First-principles data

Co4Al3Ge (space group P4/mmm) was studied in PBEsol+SOC, where its density of states within about 0.2 eV of the Fermi energy equals 0.523 states/eV per atom, its largest atomic spin magnetic moment equals 0.532 Bohr magnetons and its largest magnitude of the atomic orbital moment μL equals 0.019 Bohr magnetons.
orthorhombic TiCoPtAl (space group F222) was studied in TM (remark: doubtful: the average over energy may be far from the value at the Fermi level itself, and can even change the other way), where its density of states within about 0.4 eV of the Fermi energy equals 0.621 states/eV per atom.
Within DFT-HSE06, D022 VPt3 (space group I4/mmm) (+1% biaxial strain in the (100) plane) is found to have a lowest zone-center optical phonon frequency (negative if imaginary) of 79.37 cm^-1.
Within DFT-r2SCAN, rhombohedral La2LuAlO6 (space group R-3) is found to have a lattice parameter along the a axis of 5.694 Å, a c-axis length of 13.61 Å, a ρ_calc of 7.506 g cm⁻³ and a mean NN distance of 2.044 Å.